First-principles data

## BeCd₃SeTe₃ [R3m]
HSE06 hybrid DFT results
enthalpy of formation: -0.58 eV per atom